1. Ag₄K₂Cl₄IBr [#6]: PBEsol theoretical density 4.096 g cm⁻³, average distance from each atom to its closest neighbor 2.698 Å, unit-cell edge length a 6.723 Å, cell length b 5.655 Å, c lattice constant 9.703 Å, conventional-cell β 109.4 deg
2. ScYLa₂O₆ [#6]: PBEsol (remark: doubtful: it includes the strain energy of another functional's geometry) E_form -3.49 eV per atom